Simulation summary

Hf<sub>2</sub>O<sub>8</sub>SiSn (space group Pmmn, No. 59)
functional: PBEsol
CBM effective mass: 0.40 m0

4H-zinc sulfide
functional: PW91
direction-averaged hole mass m<sub>h</sub> (harmonic mean): 0.399 m0
observed: ZnS (wurtzite, P63mc): hole mass 0.6 m_e

Cd<sub>3</sub>SeTe<sub>2</sub> (space group P3m1, No. 156)
functional: HSE06@PBE
calculated E<sub>g</sub>^dir: 1.019 eV

In6P3As2Sb (space group P3m1), -1.5% biaxial strain in the (0001) plane, other dimensions held
functional: GFN1-xTB (tight binding)
E<sub>strain</sub>: 5.369 meV atom⁻¹
average in-plane stress (σ<sub>xx</sub> + σ<sub>yy</sub>)/2 (tensile > 0): -2.119 GPa

AuPdSn<sub>2</sub> (space group P-3m1, No. 164), +2% [0001] uniaxial strain
functional: PBEsol
D(E) averaged from about 0.2 eV below to about 0.2 eV above E<sub>F</sub>: 0.326 states/eV per atom
average electron speed at the Fermi level: 10.06 10⁵ m/s
E<sub>strain</sub>: 2.544 meV atom⁻¹
applied uniaxial stress (σ > 0 for tension): 2.062 GPa

Cs3Bi (space group Fm-3m)
functional: WC
remark: doubtful: the gap is so narrow that the bands may be inverted
CBM effective mass: 0.11 m0

LaSSeTl (space group R3m, No. 160)
functional: r2SCAN
calculated electronic band gap: 2.24 eV

PbSe<sub>5</sub>Sn<sub>4</sub> (space group I4/mmm, No. 139)
functional: PET-OMAD-S (machine-learned potential)
second-order elastic constant C<sub>44</sub>: 9.44 GPa
polycrystalline Poisson's ratio ν (Hill average): 0.308
longitudinal sound velocity v<sub>l</sub> (polycrystalline): 3.442 km s⁻¹
polycrystalline transverse sound velocity: 1.812 km s⁻¹
Debye characteristic temperature from elastic data: 201.7 K

ordered Sn<sub>0.5</sub>Si<sub>0.5</sub>O<sub>2</sub> (space group P2, No. 3), +1% [010] uniaxial strain
functional: r2SCAN
direction-averaged hole mass m<sub>h</sub> (harmonic mean): 5.117 m0
E<sub>strain</sub>: 0.008 meV atom⁻¹
applied uniaxial stress (σ > 0 for tension): 0.344 GPa

C<sub>2</sub>NZr<sub>3</sub> (space group P-31m, No. 162)
functional: PET-OMat-S (machine-learned potential)
isotropic shear modulus μ (Hill approximation): 139.6 GPa
E<sub>Hill</sub>: 346.1 GPa
relative energy E<sub>rel</sub> (reference: P6322 ordering): -0.020 meV atom⁻¹

Mo<sub>3</sub>S<sub>4</sub>Se<sub>4</sub>V (space group P3m1, No. 156)
functional: PBE+D3(BJ)
net spin moment: 0.07 Bohr magnetons per atom

MgO<sub>4</sub>Sn<sub>3</sub> (space group Amm2, No. 38), (001) biaxial strain, ε = +1.6%
functional: PET-MAD-S 1.6+D3(BJ) (machine-learned potential)
E<sub>strain</sub>: 5.018 meV atom⁻¹
average in-plane stress (σ<sub>xx</sub> + σ<sub>yy</sub>)/2 (tensile > 0): 2.796 GPa